Simulation summary

formula; system; theory; remark; change in the surface-normal dipole moment per cell on adsorption, positive if its positive end is on the vacuum side [e Å]; ΔE_ZPE of adsorption [eV]; entropy change on adsorption (harmonic approximation, 250 °C, 1 bar) [J/(mol K)]
amorphous SiO2 with 4.1 OH/nm²; Si3H8 adsorbed, 1.45 nm² cell; r²SCAN+rVV10; "one patch of a glass that a learned potential made; the slab has a lower form"; -0.11; 0.05; -172